Simulation summary

amorphous In-Ga oxide (In:Ga = 1:2), In atom (bonded to 5 O; 3.73 Å from the defect) at interstitial H (charge -1; as a hydroxyl; nearest metals Ga at 2.5 Å, Ga at 2.6 Å, In at 2.6 Å, Ga at 2.8 Å and In at 2.8 Å) by DFT (r2SCAN) (remark: not checked against measurements; a learned potential made the glass; metals trap two of the electrons, and in HSE06 such forms are almost never as stable as charge +1; includes a lasting rearrangement of the glass; without the cell's charged background, about 0.2 eV higher per unit of positive charge; with the core hole its sign may differ) => initial-state In 1s core-level binding energy shift relative to the In average in the defect-free film 0.28 eV, change in the atom's initial-state In 1s binding energy on introducing the defect 0.13 eV
amorphous In-Ga-Zn oxide (In:Ga:Zn = 3:1:1), In atom (bonded to 5 O; 2.75 Å from the defect) at an O vacancy (charge +2; the missing O was bonded to 3 In and 1 Zn; nearest metals In at 2.2 Å, In at 2.4 Å, Zn at 2.7 Å, In at 2.7 Å and Zn at 2.9 Å) by DFT (r2SCAN) (remark: not checked against measurements; a learned potential made the glass; without the cell's charged background, about 0.2 eV higher per unit of positive charge; with the core hole its sign may differ) => initial-state In 1s core-level binding energy shift relative to the In average in the defect-free film 0.34 eV, change in the atom's initial-state In 1s binding energy on introducing the defect 0.02 eV
a-In-Ga-O (cation ratio In:Ga = 2:1), In atom (bonded to 6 O; to 5 O without the defect; 2.42 Å from the defect) at interstitial H (charge -1; as a hydroxyl; nearest metals In at 2.4 Å, In at 2.5 Å, In at 2.5 Å, In at 2.9 Å and Ga at 3.2 Å) by DFT (r2SCAN) (remark: not checked against measurements; a learned potential made the glass; it may ionize in a larger cell; metals trap two of the electrons, and in HSE06 such forms are almost never as stable as charge +1; includes a lasting rearrangement of the glass; without the cell's charged background, about 0.2 eV higher per unit of positive charge; with the core hole its sign may differ) => initial-state In 1s core-level binding energy shift relative to the In average in the defect-free film -0.35 eV, change in the atom's initial-state In 1s binding energy on introducing the defect -0.25 eV
non-crystalline In–Ga–Zn oxide with [In]:[Ga]:[Zn] = 10:1:1, In atom (bonded to 5 O; 3.28 Å from the defect) at an O vacancy (charge +2; the missing O was bonded to 2 In and 1 Ga; nearest metals Ga at 1.3 Å, In at 2.4 Å, In at 2.5 Å, Zn at 2.9 Å and In at 3.3 Å) by DFT (r2SCAN) (remark: not checked against measurements; a learned potential made the glass; includes a lasting rearrangement of the glass; without the cell's charged background, about 0.2 eV higher per unit of positive charge; with the core hole its sign may differ) => initial-state In 1s core-level binding energy shift relative to the In average in the defect-free film -0.20 eV, change in the atom's initial-state In 1s binding energy on introducing the defect 0.03 eV
non-crystalline In–Ga–Zn oxide with [In]:[Ga]:[Zn] = 4:1:1, In atom (bonded to 6 O; 2.80 Å from the defect) at interstitial H (charge -1; as a hydroxyl; nearest metals Zn at 2.5 Å, In at 2.5 Å, In at 2.7 Å, In at 2.8 Å and In at 3.0 Å) by DFT (r2SCAN) (remark: not checked against measurements; a learned potential made the glass; metals trap two of the electrons, and in HSE06 such forms are almost never as stable as charge +1; includes a lasting rearrangement of the glass; without the cell's charged background, about 0.2 eV higher per unit of positive charge; with the core hole its sign may differ) => initial-state In 1s core-level binding energy shift relative to the In average in the defect-free film -0.33 eV, change in the atom's initial-state In 1s binding energy on introducing the defect -0.25 eV
amorphous In-Ga-Zn oxide (In:Ga:Zn = 2:3:1), In atom (with a share of the trapped electrons; neighbours O at 2.17, 2.18, 2.19 and 2.20 Å; nearest metal Ga at 2.63 Å; 1.56 Å from the defect) at an O vacancy (charge 0; the missing O was bonded to 1 In, 2 Ga and 1 Zn; nearest metals In at 1.6 Å, Ga at 1.7 Å, Ga at 2.3 Å, Zn at 2.8 Å and Ga at 3.4 Å) by DFT (r2SCAN) (remark: not checked against measurements; a learned potential made the glass; with the core hole its sign may differ) => initial-state In 1s core-level binding energy shift relative to the In average in the defect-free film 0.01 eV, change in the atom's initial-state In 1s binding energy on introducing the defect 0.25 eV
a-In-Ga-O (cation ratio In:Ga = 1:1), In atom (bonded to 6 O; 2.73 Å from the defect) at an O vacancy holding one H (charge -1; as H on metal; the missing O was bonded to 3 In and 1 Ga; nearest metals Ga at 1.7 Å, In at 2.0 Å, In at 2.4 Å, In at 2.7 Å and In at 2.9 Å) by DFT (r2SCAN) (remark: not checked against measurements; a learned potential made the glass; the structure isn't a minimum in HSE06; it may ionize in a larger cell; metals trap two of the electrons, and in HSE06 such forms are almost never as stable as charge +1; without the cell's charged background, about 0.2 eV higher per unit of positive charge; with the core hole its sign may differ) => initial-state In 1s core-level binding energy shift relative to the In average in the defect-free film -0.18 eV, change in the atom's initial-state In 1s binding energy on introducing the defect 0.03 eV
a-In-Zn-O (cation ratio In:Zn = 5:1), In atom (bonded to 5 O; 3.89 Å from the defect) at interstitial H (charge -1; as H on metal; nearest metals In at 1.8 Å, In at 1.9 Å, In at 3.0 Å, In at 3.5 Å and Zn at 3.6 Å) by DFT (r2SCAN) (remark: not checked against measurements; a learned potential made the glass; usually not the lowest form at this charge; without the cell's charged background, about 0.2 eV higher per unit of positive charge; with the core hole its sign may differ) => initial-state In 1s core-level binding energy shift relative to the In average in the defect-free film 0.05 eV, change in the atom's initial-state In 1s binding energy on introducing the defect 0.05 eV
non-crystalline In–Ga–Zn oxide with [In]:[Ga]:[Zn] = 2:1:3, In atom (with a share of the trapped electrons; neighbours O at 2.16, 2.19, 2.25 and 2.35 Å; nearest metal Zn at 2.81 Å; 1.76 Å from the defect) at an O vacancy (charge 0; the missing O was bonded to 2 In and 2 Zn; nearest metals Zn at 1.4 Å, In at 1.8 Å, Zn at 1.9 Å, In at 2.5 Å and In at 3.5 Å) by DFT (r2SCAN) (remark: not checked against measurements; a learned potential made the glass; with the core hole its sign may differ) => initial-state In 1s core-level binding energy shift relative to the In average in the defect-free film 0.66 eV, change in the atom's initial-state In 1s binding energy on introducing the defect 0.13 eV
amorphous In-Ga-Zn oxide (In:Ga:Zn = 3:2:1), In atom (bonded to 5 O; 3.50 Å from the defect) at interstitial H (charge +1; as a hydroxyl; nearest metals Zn at 2.3 Å, In at 2.4 Å, In at 2.6 Å, In at 2.7 Å and In at 3.5 Å) by DFT (r2SCAN) (remark: not checked against measurements; a learned potential made the glass; without the cell's charged background, about 0.2 eV higher per unit of positive charge; with the core hole its sign may differ) => initial-state In 1s core-level binding energy shift relative to the In average in the defect-free film 0.14 eV, change in the atom's initial-state In 1s binding energy on introducing the defect 0.02 eV